DFT results

Within PET-OMAD-S (machine-learned potential), Mg2Cd2ZnS3Se2 in Cm is found to have an incompressibility of 56 GPa. Within PET-MAD-S 1.6+D3(BJ) (machine-learned potential), SnGeTeS3 in P1 is found to have an incompressibility of 22 GPa. Within DFT (r2SCAN), K2RbAuBr2 in Imm2 is found to have an incompressibility of 14 GPa. Within SevenNet-0 (machine-learned potential), ordered OsSi0.25Ge0.75 in R3 is found to have an incompressibility of 175 GPa. Sc5TiAs6 in C2/m was studied in DFT (PBEsol), where its incompressibility equals 98 GPa. LaZr2Ir2 in I4/mmm was studied in PET-OMAD-S (machine-learned potential), where its incompressibility equals 131 GPa. Within rVV10, ZrSnS3Se in Cm is found to have an incompressibility of 34 GPa. Within DFT (PBEsol), ScCuGa2 in Cmcm is found to have an incompressibility of 106 GPa. delta-TiCu in P4/mmm was studied in vdW-DF-cx, where its incompressibility equals 135 GPa. Within hybrid DFT (HSE06), HfMoSb in I4/mmm is found to have an incompressibility of 110 GPa. Within DFT (PBEsol), Ti6VCrMn8 in I4/mmm is found to have an incompressibility of 217 GPa. Within MACE-MPA-0 (machine-learned potential), Ti5NbAl2C4 in P-3m1 is found to have an incompressibility of 142 GPa. Ti2WMn3 in P4/mmm was studied in DFT (PBEsol), where its incompressibility equals 231 GPa. CsNa2Bi in Pmmn was studied in DFT-LDA, where its incompressibility equals 13 GPa. Pt4NiPd5Cu2 in I4/mmm was studied in MACE-MPA-0 (machine-learned potential), where its incompressibility equals 188 GPa. Within rVV10, Nb3VTe8 in R-3m (remark: not the ground state) is found to have an incompressibility of 33 GPa.